{"formula": "InGa3S4", "sg": "P3m1", "case": "Cl substituting for S (site 3 of 4), 1 in 16", "xc": "vdW-DF-cx", "remark": "doubtful: the moment doesn't fit the electron count, so bands are partly filled on this k-mesh", "net spin moment of the cell [μB]": 0.555, "largest spin moment on one atom [μB]": 0.090}
{"formula": "MgMnMo2N4", "sg": "P-3m1", "case": "C substituting for N (next to 3 Mn and 3 Mo), 25% C", "xc": "HSE", "net spin moment of the cell [μB]": 4, "largest spin moment on one atom [μB]": 3.579}
{"formula": "alpha-AlF₃", "case": "substitutional cobalt on the aluminum site, 1 in 8", "xc": "LDA+U", "net spin moment of the cell [μB]": 4, "largest spin moment on one atom [μB]": 3.227}
{"formula": "trigonal Cd₃Hg₃S₂Se₄", "sg": "P3m1", "case": "neutral mercury vacancy (site 1 of 3), 36-atom cell", "xc": "DFT-LDA", "remark": "doubtful: the moment doesn't fit the electron count, so bands are partly filled on this k-mesh", "net spin moment of the cell [μB]": 0.877, "largest spin moment on one atom [μB]": 0.160}
{"formula": "orthorhombic InOBr", "sg": "Pmmn", "case": "substitutional sulfur on the bromine site, 12.5% S", "xc": "PBE+D3(BJ)", "net spin moment of the cell [μB]": 1, "largest spin moment on one atom [μB]": 0.450}
{"formula": "alpha-PtO₂", "sg": "P3̄m1", "case": "substitutional bromine on the oxygen site, 1 in 18", "xc": "TPSS", "remark": "doubtful: the moment doesn't fit the electron count, so bands are partly filled on this k-mesh", "net spin moment of the cell [μB]": 0.852, "largest spin moment on one atom [μB]": 0.133}
{"formula": "trigonal Sn₃SiGe₅C₉", "sg": "P31m", "case": "substitutional bismuth on the tin site, 1 in 6", "xc": "GGA-PBEsol", "remark": "doubtful: the moment doesn't fit the electron count, so bands are partly filled on this k-mesh", "net spin moment of the cell [μB]": 0.624, "largest spin moment on one atom [μB]": 0.090}
{"formula": "rhombohedral LiAlS₂", "sg": "R3m", "case": "substitutional tin on the aluminum site, 1 in 7", "xc": "GGA-PBEsol", "net spin moment of the cell [μB]": 1, "largest spin moment on one atom [μB]": 0.223}
{"formula": "ferroelectric LiTaO₃", "sg": "R3c", "case": "substitutional hafnium on the tantalum site, 25% Hf", "xc": "GGA-PBEsol", "net spin moment of the cell [μB]": 1, "largest spin moment on one atom [μB]": 0.131}
{"formula": "layered LiCoO2", "sg": "R-3m", "case": "Zn substituting for Co, 1 in 7", "xc": "GGA-PBEsol", "net spin moment of the cell [μB]": 0.999, "largest spin moment on one atom [μB]": 0.137}
{"formula": "cubic Tl₃VS₄", "sg": "I4̄3m", "case": "substitutional iodine on the sulfur site, 1 in 16", "xc": "GGA-PBE", "net spin moment of the cell [μB]": 1, "largest spin moment on one atom [μB]": 0.894}
{"formula": "GeSi7", "sg": "Pm", "case": "neutral Si vacancy (site 3 of 7), 32-atom cell", "xc": "GGA-PBEsol", "remark": "doubtful", "net spin moment of the cell [μB]": 0.167, "largest spin moment on one atom [μB]": 0.031}
{"formula": "tetragonal LaSi₂NbO₈", "sg": "I4̄m2", "case": "substitutional indium on the silicon site (site 2 of 2), 1 in 6", "xc": "GGA-PBEsol", "remark": "doubtful", "net spin moment of the cell [μB]": 0.332, "largest spin moment on one atom [μB]": 0.082}
{"formula": "monoclinic ZnS", "sg": "Cm", "case": "neutral zinc vacancy (site 6 of 7), 42-atom cell", "xc": "GGA-PBEsol", "remark": "doubtful: the moment doesn't fit the electron count, so bands are partly filled on this k-mesh", "net spin moment of the cell [μB]": 0.525, "largest spin moment on one atom [μB]": 0.056}
{"formula": "monoclinic YSc₂InN₄", "sg": "P2/m", "case": "neutral indium vacancy, 32-atom cell", "xc": "DFT-LDA", "remark": "doubtful", "net spin moment of the cell [μB]": 0.001, "largest spin moment on one atom [μB]": 0.000}
{"formula": "Bi₂Te₃", "case": "substitutional antimony on the tellurium site (6-fold site) in a sheet, 1 in 21", "xc": "GGA-PBE", "remark": "doubtful", "net spin moment of the cell [μB]": 0.500, "largest spin moment on one atom [μB]": 0.098}
{"formula": "monoclinic ordered Mg₀.₇₅Zn₀.₂₅O", "sg": "C2/m", "case": "neutral zinc vacancy, 32-atom cell", "xc": "AM05", "remark": "doubtful: the moment doesn't fit the electron count, so bands are partly filled on this k-mesh", "net spin moment of the cell [μB]": 1.76, "largest spin moment on one atom [μB]": 0.128}
{"formula": "tetragonal Mg₂ZnSSe₂", "sg": "I4̄m2", "case": "substitutional arsenic on the zinc site, 20% As", "xc": "r²SCAN+D3(BJ)", "net spin moment of the cell [μB]": 1, "largest spin moment on one atom [μB]": 0.332}
{"formula": "monoclinic HfSi₃O₈", "sg": "C2/m", "case": "neutral silicon vacancy (site 2 of 2), 24-atom cell", "xc": "GGA-PBEsol", "remark": "doubtful: the moment doesn't fit the electron count, so bands are partly filled on this k-mesh", "net spin moment of the cell [μB]": 2.545, "largest spin moment on one atom [μB]": 0.391}
{"formula": "tetragonal KNaMg₂As₂", "sg": "P4mm", "case": "neutral potassium vacancy, 24-atom cell", "xc": "GGA-PBE", "remark": "doubtful", "net spin moment of the cell [μB]": 0.000, "largest spin moment on one atom [μB]": 0.000}
{"formula": "HfNbCrN3", "sg": "P3m1", "case": "O substituting for N (next to 3 Hf and 3 Nb), 1 in 12", "xc": "HSE", "remark": "doubtful: the cells may differ in a second way, such as a distortion that only some of them made, so their differences needn't come from the stated change", "net spin moment of the cell [μB]": 9.371, "largest spin moment on one atom [μB]": 2.386}
{"formula": "tetragonal Sr₂NiMoO₆", "case": "substitutional indium on the nickel site, 1 in 4", "xc": "rev-vdW-DF2", "net spin moment of the cell [μB]": 5.001, "largest spin moment on one atom [μB]": 1.436}
{"formula": "monoclinic Zn₂InAl₃O₈", "sg": "Cm", "case": "substitutional copper on the zinc site (site 2 of 2), 1 in 4", "xc": "GGA-PBE", "net spin moment of the cell [μB]": 1, "largest spin moment on one atom [μB]": 0.570}
{"formula": "rocksalt KCl", "case": "neutral potassium vacancy, 32-atom cell", "xc": "B3LYP", "remark": "doubtful", "net spin moment of the cell [μB]": 1}
{"formula": "ScInN2", "sg": "P-1", "case": "neutral Sc vacancy (site 2 of 2), 24-atom cell", "xc": "GGA-PBEsol", "remark": "doubtful: it relaxed to a cell whose proportions differ from the given one's by over 8%", "net spin moment of the cell [μB]": 0.617, "largest spin moment on one atom [μB]": 0.070}
{"formula": "SnGe2SiO8", "sg": "P2", "case": "neutral Ge vacancy (site 2 of 2), 24-atom cell", "xc": "PBE+D3", "net spin moment of the cell [μB]": 4, "largest spin moment on one atom [μB]": 0.740}
{"formula": "trigonal Cu₂AlGaO₄", "sg": "P3̄m1", "case": "substitutional zinc on the copper site, 1 in 8", "xc": "rev-vdW-DF2+U", "remark": "doubtful: the moment doesn't fit the electron count, so bands are partly filled on this k-mesh", "net spin moment of the cell [μB]": 0.502, "largest spin moment on one atom [μB]": 0.101}
{"formula": "trigonal W₂SSe₂Te", "sg": "P3m1", "case": "substitutional phosphorus on the selenium site (site 2 of 2), 5.56% P", "xc": "r²SCAN+D3(BJ)", "net spin moment of the cell [μB]": 1.002, "largest spin moment on one atom [μB]": 0.151}
{"formula": "matlockite (PbFCl)", "case": "neutral fluorine vacancy, 24-atom cell", "xc": "DFT-LDA", "net spin moment of the cell [μB]": 1, "largest spin moment on one atom [μB]": 0.243}
{"formula": "vacancy-ordered double perovskite Rb₂SnCl₆", "sg": "Fm3̄m", "case": "neutral chlorine on the tin site, 36-atom cell", "xc": "revPBE", "net spin moment of the cell [μB]": 1, "largest spin moment on one atom [μB]": 0.290}
{"formula": "orthorhombic Co₃Al₂GeO₈", "sg": "Imm2", "case": "substitutional nickel on the cobalt site (6-fold site), 1 in 6", "xc": "HSE", "net spin moment of the cell [μB]": 3, "largest spin moment on one atom [μB]": 2.517}
{"formula": "trigonal Mo₂S₂TeSe", "sg": "P3m1", "case": "neutral molybdenum on the selenium site (site 2 of 2), 36-atom cell", "xc": "rev-vdW-DF2", "net spin moment of the cell [μB]": 1.982, "largest spin moment on one atom [μB]": 1.544}